With DFT (r2SCAN), we obtain for Sc substituting for Ga at a c-type threading screw dislocation (TSD) in hexagonal gallium mononitride in P6₃mc, #186 (b = [0001], u = [0001], lowest-energy core of those found, linear defect density 1/(10.4 Å)) a nearest-neighbor distance of Sc at the dislocation core, charge state 0 of 2.04 Å, a Löwdin Q(Sc), core site, charge state 0 of 1.23 e, a separation between the most favourable binding site and the centre of the dislocation core in charge state 0 of 2.6 Å and an excess Voronoi volume, in the undecorated dislocation core, of the lowest-energy site for defect charge 0 of 2.4 %.